DFT results

transition-state theory on HSE06-D3(BJ)//r2SCAN+rVV10 predicts that the etch step (*Ge)2(*SiH)GeH + H2O(g) → (*Ge)(*SiH)GeH(OH) + *GeH (H2O breaking the Ge-Ge back bond) on (100)-(2×1) Si0.5Ge0.5 with one H on each dimer atom (1.22 nm² cell) (remark: r2SCAN+rVV10 missed its lab check on barriers; one random arrangement of the alloy) has a common logarithm of the reaction frequency per free site in s⁻¹ at 25 °C, gas supplied at 1 Torr of -23.1, a common logarithm of the reaction frequency per free site in s⁻¹ at 250 °C, gas supplied at 1 Torr of -12.1, a common logarithm of the reaction frequency per free site in s⁻¹ at 600 °C, gas supplied at 1 Torr of -6.2, a log10 k_ads→TS (s⁻¹) at 25 °C, adsorbed state as reactant of -17.1 and a log10 k_ads→TS (s⁻¹) at 250 °C, adsorbed state as reactant of -5.1. transition-state theory on ωB97M-V//r2SCAN+rVV10 gives the reaction O-H* + SiH3(NSi2H6) → O-SiH3* + disilazane (first ligand exchange) on amorphous SiO2 surface with an OH density of 4.1 nm⁻² (1.45 nm² cell) (remark: r2SCAN+rVV10 missed its lab check on barriers; one patch of a glass that a learned potential made) a log10 of the number of barrier crossings per second per free site from the gas at 1 Torr, 100 °C of 0.3, a log10 of the number of barrier crossings per second per free site from the gas at 1 Torr, 200 °C of 0.1, a log10 of the number of barrier crossings per second per free site from the gas at 1 Torr, 300 °C of -0.1, a log10 of the number of barrier crossings per second per free site from the gas at 1 Torr, 400 °C of -0.1, a log10 k_ads→TS (k in s⁻¹) at 100 °C of 3.3 and a log10 k_ads→TS (k in s⁻¹) at 200 °C of 4.9.